Computed values

Within r2SCAN, Na₂Cu(OH)₄ (space group Pna2₁) is found to have a mean onsite force constant of the sodium atoms of 62 N/m, a mean onsite force constant of the copper atoms of 236 N/m, a mean onsite force constant of the oxygen atoms of 357 N/m and a mean onsite force constant of the hydrogen atoms of 278 N/m.
Hf3Pd4Bi2Sb2 (space group I-42m) was studied in r2SCAN, where its mean onsite force constant of the hafnium atoms equals 163 N/m, its mean onsite force constant of the palladium atoms equals 151 N/m, its mean onsite force constant of the bismuth atoms equals 138 N/m and its mean onsite force constant of the antimony atoms equals 155 N/m.
CuIn₅Se₈ (space group F4̄3m) was studied in r2SCAN+rVV10, where its mean onsite force constant of the copper atoms equals 46 N/m, its mean onsite force constant of the indium atoms equals 109 N/m and its mean onsite force constant of the selenium atoms equals 110 N/m.
(HNO₃)(XeF₂) (space group Pnma) was studied in r2SCAN+rVV10, where its mean onsite force constant of the xenon atoms equals 210 N/m, its mean onsite force constant of the nitrogen atoms equals 962 N/m, its mean onsite force constant of the hydrogen atoms equals 247 N/m, its mean onsite force constant of the oxygen atoms equals 455 N/m and its mean onsite force constant of the fluorine atoms equals 104 N/m.
Na₃GaB₄O₉ (space group P2₁/m) was studied in r2SCAN, where its mean onsite force constant of the sodium atoms equals 58 N/m, its mean onsite force constant of the gallium atoms equals 393 N/m, its mean onsite force constant of the boron atoms equals 588 N/m and its mean onsite force constant of the oxygen atoms equals 382 N/m.
1T-ZrTe₂ (space group P3̄m1) was studied in r2SCAN+rVV10, where its mean onsite force constant of the zirconium atoms equals 105 N/m and its mean onsite force constant of the tellurium atoms equals 93 N/m.
Within r2SCAN, CsAlBP₂O₈(OH) (space group P2₁/c) is found to have a mean onsite force constant of the cesium atoms of 41 N/m, a mean onsite force constant of the aluminum atoms of 310 N/m, a mean onsite force constant of the hydrogen atoms of 294 N/m, a mean onsite force constant of the boron atoms of 511 N/m, a mean onsite force constant of the phosphorus atoms of 1069 N/m and a mean onsite force constant of the oxygen atoms of 415 N/m.
AgCr(SO₄)₂ (space group C2/m) was studied in r2SCAN+U, where its mean onsite force constant of the silver atoms equals 42 N/m, its mean onsite force constant of the chromium atoms equals 362 N/m, its mean onsite force constant of the sulfur atoms equals 1198 N/m and its mean onsite force constant of the oxygen atoms equals 370 N/m.
CaMg₂Bi₂ (space group P3̄m1) was studied in r2SCAN+rVV10, where its mean onsite force constant of the calcium atoms equals 47 N/m, its mean onsite force constant of the magnesium atoms equals 64 N/m and its mean onsite force constant of the bismuth atoms equals 89 N/m.
MgCo2V2O8 (space group C2/m) was studied in r2SCAN+U, where its mean onsite force constant of the magnesium atoms equals 151 N/m, its mean onsite force constant of the cobalt atoms equals 167 N/m, its mean onsite force constant of the vanadium atoms equals 740 N/m and its mean onsite force constant of the oxygen atoms equals 235 N/m.
Within r2SCAN+rVV10, SrAt2 (space group P-3m1) is found to have a mean onsite force constant of the strontium atoms of 61 N/m and a mean onsite force constant of the astatine atoms of 39 N/m.
Within r2SCAN, KSbO3-type Bi₃Ru₃O₁₁ is found to have a mean onsite force constant of the bismuth atoms of 141 N/m, a mean onsite force constant of the ruthenium atoms of 483 N/m and a mean onsite force constant of the oxygen atoms of 192 N/m.
Within r2SCAN+rVV10, Tl2GeSe3 (space group P-1) is found to have a mean onsite force constant of the thallium atoms of 24 N/m, a mean onsite force constant of the germanium atoms of 213 N/m and a mean onsite force constant of the selenium atoms of 95 N/m.
SrTa₂O₆ (space group C2/m) was studied in r2SCAN, where its mean onsite force constant of the strontium atoms equals 111 N/m, its mean onsite force constant of the tantalum atoms equals 618 N/m and its mean onsite force constant of the oxygen atoms equals 246 N/m.
MgCdS₂ (space group P3m1) was studied in r2SCAN, where its mean onsite force constant of the magnesium atoms equals 104 N/m, its mean onsite force constant of the cadmium atoms equals 101 N/m and its mean onsite force constant of the sulfur atoms equals 125 N/m.
Within r2SCAN+rVV10, Ca₂SnS₄ (space group Pnma) is found to have a mean onsite force constant of the calcium atoms of 85 N/m, a mean onsite force constant of the tin atoms of 249 N/m and a mean onsite force constant of the sulfur atoms of 115 N/m.
Within r2SCAN, YZr4O9 (space group P1) is found to have a mean onsite force constant of the yttrium atoms of 236 N/m, a mean onsite force constant of the zirconium atoms of 311 N/m and a mean onsite force constant of the oxygen atoms of 189 N/m.
Within r2SCAN, LiCa₄B₃N₆ (space group Im3̄m) is found to have a mean onsite force constant of the lithium atoms of 52 N/m, a mean onsite force constant of the calcium atoms of 106 N/m, a mean onsite force constant of the boron atoms of 599 N/m and a mean onsite force constant of the nitrogen atoms of 360 N/m.
YMgCrS₄ (space group Imma) was studied in r2SCAN, where its mean onsite force constant of the yttrium atoms equals 161 N/m, its mean onsite force constant of the magnesium atoms equals 95 N/m, its mean onsite force constant of the chromium atoms equals 149 N/m and its mean onsite force constant of the sulfur atoms equals 125 N/m.
Within r2SCAN, GaAl7O12 (space group R-3) is found to have a mean onsite force constant of the gallium atoms of 335 N/m, a mean onsite force constant of the aluminum atoms of 337 N/m and a mean onsite force constant of the oxygen atoms of 296 N/m.
Cu₂CdSnSe₃S (space group Cm) was studied in r2SCAN, where its mean onsite force constant of the copper atoms equals 57 N/m, its mean onsite force constant of the cadmium atoms equals 84 N/m, its mean onsite force constant of the tin atoms equals 178 N/m, its mean onsite force constant of the selenium atoms equals 123 N/m and its mean onsite force constant of the sulfur atoms equals 133 N/m.
Within r2SCAN, AgCuVO₄ (space group Pnma) is found to have a mean onsite force constant of the silver atoms of 68 N/m, a mean onsite force constant of the copper atoms of 174 N/m, a mean onsite force constant of the vanadium atoms of 690 N/m and a mean onsite force constant of the oxygen atoms of 218 N/m.
Ba₃Mo₂O₉ (space group R3̄c) was studied in r2SCAN, where its mean onsite force constant of the barium atoms equals 84 N/m, its mean onsite force constant of the molybdenum atoms equals 696 N/m and its mean onsite force constant of the oxygen atoms equals 205 N/m.
CuZn2GaS4 (space group I-42m) was studied in r2SCAN, where its mean onsite force constant of the copper atoms equals 64 N/m, its mean onsite force constant of the zinc atoms equals 111 N/m, its mean onsite force constant of the gallium atoms equals 182 N/m and its mean onsite force constant of the sulfur atoms equals 164 N/m.
Sr₂MnGe₂O₇ melilite was studied in r2SCAN+U, where its mean onsite force constant of the strontium atoms equals 92 N/m, its mean onsite force constant of the manganese atoms equals 194 N/m, its mean onsite force constant of the germanium atoms equals 601 N/m and its mean onsite force constant of the oxygen atoms equals 232 N/m.
Within r2SCAN+rVV10, Te (space group R3̄) is found to have a mean onsite force constant of the tellurium atoms of 68 N/m.
CsLiBr2 (space group P4/nmm) was studied in r2SCAN+rVV10, where its mean onsite force constant of the cesium atoms equals 27 N/m, its mean onsite force constant of the lithium atoms equals 30 N/m and its mean onsite force constant of the bromine atoms equals 37 N/m.
Within r2SCAN+rVV10, KAs4O6Br (space group P6/mmm) is found to have a mean onsite force constant of the potassium atoms of 20 N/m, a mean onsite force constant of the arsenic atoms of 377 N/m, a mean onsite force constant of the oxygen atoms of 242 N/m and a mean onsite force constant of the bromine atoms of 24 N/m.
Within r2SCAN, LaScGe2O7 (space group C2) is found to have a mean onsite force constant of the lanthanum atoms of 211 N/m, a mean onsite force constant of the scandium atoms of 243 N/m, a mean onsite force constant of the germanium atoms of 572 N/m and a mean onsite force constant of the oxygen atoms of 244 N/m.
Within r2SCAN+rVV10, MgAl₂Cl₈ (space group C2/c) is found to have a mean onsite force constant of the magnesium atoms of 90 N/m, a mean onsite force constant of the aluminum atoms of 265 N/m and a mean onsite force constant of the chlorine atoms of 101 N/m.
Within r2SCAN+rVV10, LiAlP2S6 (space group C2/c) is found to have a mean onsite force constant of the lithium atoms of 28 N/m, a mean onsite force constant of the aluminum atoms of 133 N/m, a mean onsite force constant of the phosphorus atoms of 394 N/m and a mean onsite force constant of the sulfur atoms of 162 N/m.
Within r2SCAN, CaSbF5 (space group P21/c) is found to have a mean onsite force constant of the calcium atoms of 113 N/m, a mean onsite force constant of the antimony atoms of 304 N/m and a mean onsite force constant of the fluorine atoms of 99 N/m.